formula  space group  system  method  result
NbSSe  P63mc  sheet, 2 layers  LDA  DOS within ~0.2 eV of EF 0.907 states/eV per atom
tetragonal ordered Ta2Se0.5S0.5(110)  P4mm, No. 99  4.7 Å thick film  PBEsol  DOS within ~0.2 eV of EF 0.854 states/eV per atom
fcc Cu  -  -  WC  DOS within ~0.2 eV of EF 0.300 states/eV per atom; average band velocity magnitude at EF 10.85 10⁵ m/s
ordered MoSi0.5Ge0.5  -  (100) thin film, approximately 10 Å thick, with Nb on the outermost Mo sites  PBE  DOS within ~0.2 eV of EF 0.648 states/eV per atom
monoclinic Ti2PtNiSi2(010)  P2_1/m, No. 11  3.7 Å thick film  PBE  DOS within ~0.2 eV of EF 0.765 states/eV per atom
NiCu5  C2/m  (010) surface, 15.1 Å film  r²SCAN  DOS within ~0.2 eV of EF 0.427 states/eV per atom
tetragonal Co2NiSi6(101)  I4/mmm, No. 139  7.4 Å thick film  PBE  DOS within ~0.2 eV of EF 0.456 states/eV per atom
orthorhombic PtNiGeSi(100)  Pmn2_1, No. 31  5.2 Å thick film  PBEsol  DOS within ~0.2 eV of EF 0.457 states/eV per atom
pyrite IrS2(001)  -  8.5 Å thick film  PBE  DOS within ~0.2 eV of EF 0.467 states/eV per atom
PtGe2  Pnnm  (100) surface, 14.6 Å film  BLYP  DOS within ~0.2 eV of EF 0.449 states/eV per atom
orthorhombic PtSi(001)  -  11.9 Å thick film  vdW-DF-cx  DOS within ~0.2 eV of EF 0.282 states/eV per atom
cubic Nb(111)  Im-3m, No. 229  3.8 Å thick film  PBE  DOS within ~0.2 eV of EF 1.184 states/eV per atom